DFT results

## amorphous Si3N4 with 4.3 NH2 and 4.3 NH per nm², reaction Ru(dmbd)(CO)3 → Ru(dmbd)(CO)2* + CO (Ru(dmbd)(CO)3 = tricarbonyl(2,3-dimethylbutadiene)ruthenium) at a full inhibitor layer of acetylacetone (enol) (bound by Hacac + NH2* → C5H7O2* + NH3; 3.4 per nm²), less one molecule per cell,, 1.16 nm² cell
ωB97M-V//r2SCAN+rVV10 results
remark: not checked against measurements; a spectator ligand has slipped on or left its metal; its edge-sharing tetrahedra may be unusually reactive; one patch of a glass that a learned potential made; the slab has a lower form
reaction energy (from the separated reactants to the separated products): 1.92 eV

## amorphous SiO2 with 4.1 OH per 100 Å² of surface, reaction OctSH → C8H17S* + H* (by S-H scission, opening one of the surface's Si-O bonds; OctSH = 1-octanethiol), 2.90 nm² cell
rev-vdW-DF2//r2SCAN+rVV10 results
remark: not checked against measurements; one patch of a glass that a learned potential made; the slab has a lower form
reaction energy (from the separated reactants to the adsorbed products, with the surface annealed): -0.20 eV

## reaction AlH2(N(CH3)3)* → AlH(N(CH3)3)* + H* on Al-terminated θ-CuAl2(001)
rev-vdW-DF2 results
remark: this method puts whole depositions too far uphill
reaction energy (each species adsorbed separately): 0.28 eV

## bare Co(0001), reaction [C2H3O2]* + MoCl5 → Cl* + [C2H3O2]MoCl4* at a full inhibitor layer of acetic acid (bound by AcOH → C2H3O2* + ½ H2; 6.8 per nm²), less one molecule per cell,, 1.47 nm² cell
rev-vdW-DF2//r2SCAN+rVV10 results
remark: not checked against measurements
reaction energy (from the separated reactants to the adsorbed products): -2.05 eV

## Ir(111) with 3.9 Br per nm² on its terrace, etch step *IrBr2 + *Br → IrBr3(g) (the Ir is an adatom, and takes Br from the terrace), 1.02 nm² cell
RPBE//r2SCAN+rVV10 results
remark: not checked against measurements; its electronic state is in doubt; the open-shell product is less sure
reaction energy (to the separated products): 2.65 eV
desorption energy of the gaseous product: 2.62 eV

## elementary step NH* + O* → OH* + N* on tetragonal MoSi2(112) with Si termination
optB88-vdW//rev-vdW-DF2 results
remark: not checked against measurements; the surface itself rearranges
reaction energy (each species adsorbed separately): 0.07 eV

## the reaction H2* + F* → HF* + H* on Al-terminated Al3Ta(110)
optB88-vdW//rev-vdW-DF2 results
remark: not checked against measurements
reaction energy (each species adsorbed separately): 1.60 eV

## the reaction HCN* → CN* + H* on Ni/Si-terminated NiSi(010) (axes b < a < c)
r2SCAN+rVV10//rev-vdW-DF2 results
remark: not checked against measurements
reaction energy (each species adsorbed separately): 0.10 eV